Simulation summary

| Compound | Symmetry | Theory | Mean first-shell distance ⟨R⟩ for the Mg site [Å] |
|---|---|---|---|
| RbLiMg3O4 | Cm | HSE | 2.058 |